First-principles data

Q: What does optB88-vdW give for hcp Cd (P63/mmc) (at 4.5 GPa)?
A: The mean density of states in a window of roughly ±0.2 eV centred on E_F is 0.284 states/eV per atom.

Q: What does DFT (PBEsol) give for VCo (#221) (+1.5% uniaxial strain along [111])?
A: The mean density of states in a window of roughly ±0.2 eV centred on E_F is 1.072 states/eV per atom, the avg. Fermi velocity v_F is 2.595 10⁵ m/s, the spin polarization around the Fermi energy is 68.16 %, the highest spin moment of any atom is 1.189 μ_B, the magnetocrystalline anisotropy K per atom (K > 0 for an easy axis) is 0.001 meV/atom and the magneto-crystalline anisotropy energy (MAE) per volume (positive values favour an easy axis) is 0.016 MJ/m³.

Task: estimate the HISS result for Mn₂Ni₂Au (#127) (on the lattice of Ti2Ni2Au).
Answer: mean density of states in a window of roughly ±0.2 eV centred on E_F 0.376 states/eV per atom, spin polarization around the Fermi energy -41.47 % and highest spin moment of any atom 4.217 μ_B

Task: estimate the DFT (r2SCAN) result for Cr₃Al₂B₂ (#65) (+1% biaxial strain in the (001) plane) (remark: not the ground state).
Answer: mean density of states in a window of roughly ±0.2 eV centred on E_F 0.360 states/eV per atom, spin polarization around the Fermi energy -60.24 %, highest spin moment of any atom 2.646 μ_B, total energy per atom referenced to zero strain 2.627 meV/atom and mean in-plane stress σ_∥ (positive = tensile) 3.986 GPa